Simulation summary

We ran PBEsol on Ba2SrRuS6 (R-3) and found that its N(E) within ~0.2 eV of EF is 0.971 states/eV per atom, its degree of spin polarisation around EF is 10.47 % and its highest spin moment of any atom is 1.213 Bohr magnetons.

When La4Ge2SSe (Cmmm) (at 1 GPa) is calculated with MS-B86bl, the N(E) within ~0.2 eV of EF is 0.261 states/eV per atom.

When Ba2PtCuSb2 (P-6m2) (-1.5% biaxial strain in the (0001) plane) is calculated with TASK, the N(E) within ~0.2 eV of EF is 0.319 states/eV per atom.

We ran OFR2 on Ti2NbVSi4 (Pmmm) (-1.5% biaxial strain in the (010) plane) and found that its N(E) within ~0.2 eV of EF is 0.483 states/eV per atom, its energy relative to the unstrained structure is 7.165 meV per atom and its average in-plane normal stress (+ tensile, − compressive) is -5.607 GPa.

When Zr5TaGe4 (P4/m) is calculated with GAM (remark: doubtful: the k-mesh, or the interpolation on it, may be too coarse), the N(E) within ~0.2 eV of EF is 0.592 states/eV per atom.

We ran PBEsol on Zr4RhFe (I422) and found that its N(E) within ~0.2 eV of EF is 1.108 states/eV per atom.

We ran r2SCAN on CdHgBeTe3 (I4mm) (at 1 GPa) and found that its N(E) within ~0.2 eV of EF is 0.371 states/eV per atom.

We ran HSE06 on HfVSe3Te (P3m1) (on the lattice of HfTaSe3Te) and found that its N(E) within ~0.2 eV of EF is 0.253 states/eV per atom, its degree of spin polarisation around EF is 50.57 % and its highest spin moment of any atom is 1.829 Bohr magnetons.

We ran vdW-DF3-opt1 on V5Se2 (I4/mmm) and found that its N(E) within ~0.2 eV of EF is 0.997 states/eV per atom.

When La3Pd2Ge4 (C2/m) (-1% uniaxial strain along [010]) is calculated with r2SCAN, the N(E) within ~0.2 eV of EF is 0.495 states/eV per atom, the energy relative to the unstrained structure is 0.430 meV per atom and the axial stress under uniaxial loading (tensile positive) is -0.718 GPa.

When Hf4FeCuP2 (Pm) (+3% uniaxial strain along [001], other dimensions held) is calculated with BEEF-vdW, the N(E) within ~0.2 eV of EF is 0.631 states/eV per atom.

We ran r2SCAN on Fe5Ga2Si (I4/mmm) (-1.5% biaxial strain in the (001) plane) and found that its N(E) within ~0.2 eV of EF is 1.028 states/eV per atom, its degree of spin polarisation around EF is -45.72 % and its highest spin moment of any atom is 2.560 Bohr magnetons.